DFT results

With HSE06, we obtain for an O vacancy near the interface of amorphous SiO2 on β-Ga2O3(-201) (3.0 Å into the amorphous SiO2 from interface 1, at a site bonded to 2 Si) (remark: one site in one model; not converged with the cell's size; this method missed its lab check) a transition level above valence band of β-Ga2O3 (+2/0) of 2.92 eV, a transition level below conduction band of β-Ga2O3 (+2/0) of 1.27 eV, a transition level above valence band of amorphous SiO2 (+2/0) of 3.69 eV and a transition level below conduction band of amorphous SiO2 (+2/0) of 3.78 eV.
With HSE06, we obtain for H interstitial near the interface of a-Al2O3 and the (-201) face of β-phase Ga2O3 (5.0 Å into the β-Ga2O3 from interface 2, bonded to 1 O at charge +1, bonded to 2 Ga at charge -1) (remark: one site in one model; one charge is only metastable; this method missed its lab check) a transition level above valence band of β-Ga2O3 (+1/-1) of 4.27 eV, a transition level below conduction band of β-Ga2O3 (+1/-1) of -0.07 eV, a transition level above valence band of amorphous Al2O3 (+1/-1) of 3.57 eV and a transition level below conduction band of amorphous Al2O3 (+1/-1) of 1.87 eV.